First-principles data

single Cl-for-O substitution in a low-density model of amorphous InGaZnO₄ at 4.75 g/cm³, O site, original bond lengths Ga–O 1.88 Å, Zn–O 2.01 Å, In–O 2.26 and 2.45 Å by DD-PBE0 (remark: a learned potential made the glass; not checked against measurements; one site in one model) -> Fermi level, counted upwards from the conduction band minimum, at which the ion takes two electrons and parts into a neutral O vacancy and a distant ion (charge +1) -0.70 eV
Cl_O defect in a-In-Ga-Zn-O with a cation ratio of In:Ga:Zn = 3:2:1, mean value over the sites by r2SCAN meta-GGA (remark: a learned potential made the glass; not checked against measurements; some of the neutral vacancies are shallow in r2SCAN, and may ionise in a larger cell) -> Fermi level, counted upwards from the conduction band minimum, at which the ion takes two electrons and parts into a neutral O vacancy and a distant ion (charge +1) 0.83 eV
amorphous indium gallium oxide (1:1 In:Ga) with one O replaced by F, at an O position whose bonds measured 1.84 and 1.86 Å to Ga and 2.08 Å to In before the defect was introduced by DD-PBE0 (remark: a learned potential made the glass; not checked against measurements; one site in one model) -> Fermi level, counted upwards from the conduction band minimum, at which the ion takes two electrons and parts into a neutral O vacancy and a distant ion (charge +1) 0.30 eV
F on O's site in amorphous In-Ga-Zn oxide (In:Ga:Zn = 2:1:1), at an O site originally bonded to Ga at 1.84 Å, Zn at 1.86 Å, In at 2.14 Å by HSE06 hybrid DFT (remark: a learned potential made the glass; not checked against measurements; one site in one model; includes a lasting rearrangement of the glass) -> Fermi level, counted upwards from the conduction band minimum, at which the ion takes two electrons and parts into a neutral O vacancy and a distant ion (charge +1) 0.78 eV
F_O defect in a-In-Ga-Zn-O with a cation ratio of In:Ga:Zn = 1:3:2, at an O site with original bond lengths of 1.86, 1.87 and 2.19 Å (Ga–O) and 2.30 Å (In–O) by HISS (remark: a learned potential made the glass; not checked against measurements; one site in one model) -> Fermi level, counted upwards from the conduction band minimum, at which the ion takes two electrons and parts into a neutral O vacancy and a distant ion (charge +1) -0.19 eV
amorphous indium gallium oxide (1:2 In:Ga) with one O replaced by F, O site coordinated by two Ga (1.85, 2.21 Å) and two In (2.12, 2.19 Å) in the pristine host by r2SCAN meta-GGA (remark: a learned potential made the glass; not checked against measurements; one site in one model) -> Fermi level, counted upwards from the conduction band minimum, at which the ion takes two electrons and parts into a neutral O vacancy and a distant ion (charge +1) 0.50 eV
Cl_O defect in a-In-Ga-Zn-O with a cation ratio of In:Ga:Zn = 1:1:2, O site, d(O–Zn) = 1.93, 2.01, 2.11 Å and d(O–In) = 2.08 Å in the defect-free cell by HSE06 hybrid DFT (remark: a learned potential made the glass; not checked against measurements; one site in one model; includes a lasting rearrangement of the glass) -> Fermi level, counted upwards from the conduction band minimum, at which the ion takes two electrons and parts into a neutral O vacancy and a distant ion (charge +1) 0.36 eV